Computed values

When the reaction Si-H + HCl → Si-Cl + H2 of one molecule with one Si-H bond in amorphous SiC:H dielectric whose H atomic fraction is 42% (represented by Si₄₀C₄₄H₆₀) (evaluated at one typical 1.48 Å bond, with the attacked Si centre forming one Si–H bond (1.48 Å) and three Si–C bonds (1.92, 1.93, 2.03 Å), and the displaced H linked to 1 Si) is calculated with r2SCAN+rVV10 (remark: this method missed its lab check on reaction energies; the glass is a bond-switching model), the reaction free energy (25 °C, 1 bar of each gas, by-product in the gas phase) is -0.10 eV, the reaction free energy (400 °C, 1 bar of each gas, by-product in the gas phase) is 0.00 eV and the reaction free energy (900 °C, 1 bar of each gas, by-product in the gas phase) is 0.10 eV.
We ran r2SCAN+rVV10 on the reaction La-O + HF → La-F + H-O of one molecule with one La-O bond in amorphous La₂O₃ network (for cleavage of one 2.39 Å bond chosen for its low transition- and final-state energies, with attack on La bound to 6 O and the leaving O bridging 3 La at 105° and 106° to the cleaved bond) (remark: this method missed its lab check on reaction energies; a learned potential made the glass; other bonds change too; the search is unsure in glasses with a metal; the molecule falls apart with no barrier; the attacked bond doesn't fully break) and found that its Δ_rG at 25 °C and gas partial pressures of 1 bar each is -2.70 eV, its Δ_rG at 400 °C and gas partial pressures of 1 bar each is -2.12 eV and its Δ_rG at 900 °C and gas partial pressures of 1 bar each is -1.38 eV.
We ran r2SCAN+rVV10 on the reaction Si-OH + HF → Si-F + H2O of one molecule with one Si-OH bond in OH-containing amorphous SiO₂ (OH/Si molar ratio 1/6, cell composition Si₃₆O₇₅H₆) (local geometry of one 1.62 Å bond selected for an energetically low transition state: target Si linked to 4 O, outgoing O to 1 H and 1 Si at 118° relative to the reacting bond) (remark: this method missed its lab check on reaction energies; the glass is a bond-switching model) and found that its reaction free energy (25 °C, 1 bar of each gas, by-product in the gas phase) is -0.32 eV, its reaction free energy (400 °C, 1 bar of each gas, by-product in the gas phase) is -0.34 eV and its reaction free energy (900 °C, 1 bar of each gas, by-product in the gas phase) is -0.36 eV.
We ran r2SCAN+rVV10 on the reaction Si-F + H2O → Si-OH + HF of one molecule with one Si-F bond in amorphous silicon oxyfluoride (SiOF) whose F atomic fraction is 7% (represented by Si₃₆F₈O₆₈) (local environment of one 1.58 Å bond selected for an energetically low transition state: target Si linked to 1 F and 3 O, outgoing F to 1 Si) (remark: this method missed its lab check on reaction energies; the glass is a bond-switching model) and found that its reaction free energy (25 °C, 1 bar of each gas, by-product in the gas phase) is 0.33 eV, its reaction free energy (400 °C, 1 bar of each gas, by-product in the gas phase) is 0.37 eV and its reaction free energy (900 °C, 1 bar of each gas, by-product in the gas phase) is 0.41 eV.